Simulation summary

Au2In2Se3S (Pm) by PET-MAD-S 1.6+D3(BJ) (machine-learned potential) -> bulk modulus 23 GPa